First-principles data

Formula, Symmetry, Case, Method, Lowest optical phonon at the zone centre (negative if imaginary) [cm⁻¹]
alpha-Pt2Si, -, -1.2% biaxial strain in the (100) plane, DFT-HSE06, 149.6
stannite Cu2HgSnSe4, I-42m, -, DFT (LDA), 38.54
hexagonal SrAgSn, P63/mmc, -, MACE-MPA-0 (machine-learned potential), 23.87
Cr2MoVN4, P3m1, +1.6% biaxial strain in the (0001) plane, DFT-r2SCAN, 156.5